Calculations on Sc2Co3RhSn2 in Fmmm, #69 with DFT-PBEsol yield a mixing enthalpy with respect to P4/mmm ScCo2Sn and P4/mmm ScRh2Sn of 16.93 meV per atom, a ν (Hill average) of 0.328, a polycrystalline longitudinal elastic wave velocity vl of 5.241 km/s, a polycrystalline shear wave velocity of 2.652 km/s and a θD from the mean sound velocity of 359.3 K.